- antiparallel bilayer of GaSe-type InS on SnSe2 midway between AbC AccA and AbC BaaB stacking, site letters run upward, cations lowercase and anions uppercase, layers constrained to equal in-plane lattice constants: HSE06-D3(BJ) on r²SCAN+rVV10 geometries (remark: not checked against measurements; sensitive to the layer spacing, which this method didn't relax) energy relative to AbC AccA stacking 26.16 meV per unit cell
- bilayer of GaSe-type GaInSe2 (Se-In-Ga-Se from the bottom) on SnSe2 midway between AbC AccA and AbC BaaB stacking, site letters run upward, cations lowercase and anions uppercase, layers constrained to equal in-plane lattice constants: DFT-LDA (remark: not checked against measurements) energy relative to AbC AccA stacking 25.22 meV per unit cell, interlayer spacing between the facing atomic planes 3.046 Å, electrostatic potential step (vacuum above minus below) 307.5 mV
- antiparallel-oriented AlSe-on-SnS2 heterobilayer (GaSe-type AlSe), AbC-BaaB, site letters run upward, cations lowercase and anions uppercase, layers constrained to equal in-plane lattice constants: DFT-LDA (remark: not checked against measurements) energy relative to AbC AccA stacking 10.54 meV per unit cell, interlayer spacing between the facing atomic planes 3.004 Å, electrostatic potential step (vacuum above minus below) 100.6 mV, interlayer shear mode of rigid layers 16.7 cm-1, interlayer breathing mode of rigid layers 30.8 cm-1
- antiparallel bilayer of GaSe-type AlSe on ZrS2 with its upper layer shifted 7/12 of the cell's long diagonal from AbC CbbC stacking, bottom-to-top lettering, capital letters mark anions, one common strained lattice for all layers, AbC AccA registry at 1/3: r²SCAN+rVV10 (remark: not checked against measurements) energy relative to AbC AccA stacking 16.53 meV per unit cell, interlayer spacing between the facing atomic planes 3.281 Å, electrostatic potential step (vacuum above minus below) 52.2 mV
- bilayer of GaSe-type Ga2SSe (S-Ga-Ga-Se from the bottom) on HfS2 midway between AbC AccA and AbC BaaB stacking, site letters run upward, cations lowercase and anions uppercase, layers constrained to equal in-plane lattice constants: DFT-LDA (remark: not checked against measurements) energy relative to AbC AccA stacking 20.44 meV per unit cell, interlayer spacing between the facing atomic planes 3.050 Å, electrostatic potential step (vacuum above minus below) 244.7 mV
- bilayer of GaSe-type Ga2SeTe (Te-Ga-Ga-Se from the bottom) on SnSe2 with its upper layer shifted 7/12 of the cell's long diagonal from AbC CbbC stacking, bottom-to-top lettering, capital letters mark anions, one common strained lattice for all layers, AbC AccA registry at 1/3: r²SCAN+rVV10 (remark: not checked against measurements; rough, as the gap is nearly or fully closed) energy relative to AbC AccA stacking 21.16 meV per unit cell, interlayer spacing between the facing atomic planes 3.453 Å, electrostatic potential step (vacuum above minus below) -123.1 mV